First-principles data

When W on In's site next to a vacancy of Zn in InGaZnO4 [P2/m] (Ga and Zn ordered in rows, charge 0, spin 1/2, on the In site with 6 O at a mean 2.19 Å, about C1 symmetry, nucleus: W with 7 O at 1.87 to 2.60 Å, part of the defect and with the most spin) is calculated with DD-PBE0 on HSE06 geometries (remark: transition-metal guests' couplings missed their lab check; sensitive to the k-mesh; the orbital term is left out, and may be large; the isotropic part lacks core polarization), the b(¹⁸³W) (hyperfine tensor with A∥ = a + 2b) is -33.8 MHz.